{"compound": "a-InGaZnO4 (low density, 4.75 g/cc)", "system": "O atom (bonded to 1 In, 1 Ga and 1 Zn; 3.08 Å from the defect) at interstitial H (charge -1; as H on metal; nearest metals In at 1.9 Å, In at 1.9 Å, Ga at 3.2 Å, Ga at 3.2 Å and Zn at 3.3 Å)", "method": "LAK on r²SCAN geometries", "remark": "such values missed their lab check; a learned potential made the glass; usually not the lowest form at this charge; includes a lasting rearrangement of the glass", "nuclear quadrupole coupling constant C_Q of ¹⁷O [MHz]": 5.17}